First-principles data

orthorhombic SnCs2Sb2 in Ibam
functional: hybrid DFT (HSE06)
lattice constant a: 8.161 Å
lattice constant b: 15.64 Å
lattice constant c: 7.535 Å
density: 4.338 g/cm³
mean distance to the nearest neighbour: 3.286 Å
mean distance from Sn to its 4 nearest neighbours: 2.843 Å

trigonal SrHOBr in P3m1
functional: DFT (r2SCAN)
lattice constant a: 4.193 Å
lattice constant c: 5.121 Å
density: 3.930 g/cm³
mean distance to the nearest neighbour: 1.816 Å
mean distance from Sr to its 3 nearest neighbours: 2.483 Å